DFT results

Task: estimate the r²SCAN result for the (201) surface of Zr2Co2In in P4/mbm.
Answer: DFT-r2SCAN adsorption energy of atomic hydrogen -0.96 eV, DFT-r2SCAN adsorption energy of atomic nitrogen -1.69 eV and r2SCAN adsorption energy of H relative to that of N 0.735 eV

Task: estimate the r²SCAN result for the (10$\bar{1}$0) delta-MoN surface in P6$_{3}$mc, hexagonal.
Answer: DFT-r2SCAN adsorption energy of atomic hydrogen -0.72 eV, OH adsorption energy using the regularized-restored SCAN (r²SCAN) functional -1.71 eV and difference in adsorption energy (H minus OH) at the r2SCAN level 0.99 eV

Task: estimate the r²SCAN result for the (10$\bar{1}$4) rhombohedral ZrNbN$_{2}$ surface in R$\bar{3}$m, rhombohedral.
Answer: DFT-r2SCAN adsorption energy of atomic hydrogen -0.30 eV, OH adsorption energy using the regularized-restored SCAN (r²SCAN) functional -1.678 eV and difference in adsorption energy (H minus OH) at the r2SCAN level 1.38 eV

Q: What does r²SCAN give for the (011) orthorhombic MoCrP$_{2}$ surface in Pmn2$_{1}$, orthorhombic (slab: large)?
A: The DFT-r2SCAN adsorption energy of atomic hydrogen is -0.80 eV, the OH adsorption energy using the regularized-restored SCAN (r²SCAN) functional is -1.282 eV and the difference in adsorption energy (H minus OH) at the r2SCAN level is 0.48 eV.